Calculated properties

We ran GGA-PBE on ZnSnN2 (P-6m2, #187) (remark: doubtful) and found that its density of states N(E) averaged over approximately E_F ± 0.2 eV is 0.103 states/eV per atom. We ran LDA on the (10-10) surface of L11 NiCu (R-3m) (5.6 Å film) and found that its density of states N(E) averaged over approximately E_F ± 0.2 eV is 1.299 states/eV per atom. We ran GGA-PBE on MoCrB2 (I4_1md, #109) and found that its density of states N(E) averaged over approximately E_F ± 0.2 eV is 0.487 states/eV per atom. When MnFePdNi (P4mm, #99) is calculated with r²SCAN, the density of states N(E) averaged over approximately E_F ± 0.2 eV is 0.548 states/eV per atom, the mean carrier speed at the Fermi energy is 4.493 10⁵ m/s, the DOS spin polarization near E_F is -53.18 % and the largest atomic spin magnetic moment is 3.799 Bohr magnetons. We ran GGA-PBEsol on ordered NbAs0.5P0.5 (Imm2, #44) (remark: doubtful) and found that its density of states N(E) averaged over approximately E_F ± 0.2 eV is 0.172 states/eV per atom and its mean carrier speed at the Fermi energy is 3.138 10⁵ m/s. When the (11-20) surface of ordered Ge0.5Sn0.5C (R3m, #160) (d_slab = 3.4 Å) is calculated with WC, the density of states N(E) averaged over approximately E_F ± 0.2 eV is 0.393 states/eV per atom. We ran optB86b-vdW on the (001) surface of WMo2 (Fmmm, #69) (d_slab = 20.0 Å) and found that its density of states N(E) averaged over approximately E_F ± 0.2 eV is 0.729 states/eV per atom. When the (010) surface of PtGe2 (Pnnm, #58) (d_slab = 15.5 Å) is calculated with GGA-PBEsol, the density of states N(E) averaged over approximately E_F ± 0.2 eV is 0.437 states/eV per atom. When the (11-20) surface of Ti2CSn MAX phase (P6_3/mmc, #194) (d_slab = 6.3 Å) is calculated with GGA-PBE, the density of states N(E) averaged over approximately E_F ± 0.2 eV is 0.877 states/eV per atom. When the (110) surface of AuCdSb (F-43m, #216) (d_slab = 7.1 Å) is calculated with GGA-PBE, the density of states N(E) averaged over approximately E_F ± 0.2 eV is 0.447 states/eV per atom. When the (010) surface of Fe2Co2PtNi (Amm2, #38) (d_slab = 5.5 Å) is calculated with r²SCAN, the density of states N(E) averaged over approximately E_F ± 0.2 eV is 0.739 states/eV per atom, the DOS spin polarization near E_F is -66.85 % and the largest atomic spin magnetic moment is 3.186 Bohr magnetons. When a slab cut parallel to the (100) plane of InBi (thickness t ≈ 10 Å) is calculated with r²SCAN, the density of states N(E) averaged over approximately E_F ± 0.2 eV is 0.321 states/eV per atom. When MoIr (P-6m2, #187) is calculated with GGA-PBE, the density of states N(E) averaged over approximately E_F ± 0.2 eV is 0.763 states/eV per atom and the mean carrier speed at the Fermi energy is 5.873 10⁵ m/s. When the (001) surface of RhGe (Pnma) (13.0 Å film) is calculated with LDA, the density of states N(E) averaged over approximately E_F ± 0.2 eV is 0.455 states/eV per atom. When the (100) surface of LaSbTe (P4/nmm, #129) (d_slab = 10.9 Å) is calculated with LDA (remark: doubtful), the density of states N(E) averaged over approximately E_F ± 0.2 eV is 0.454 states/eV per atom. When the (10-11) surface of Cu2Al3 (R-3m) (4.9 Å film) is calculated with GGA-PBE (remark: doubtful), the density of states N(E) averaged over approximately E_F ± 0.2 eV is 0.286 states/eV per atom.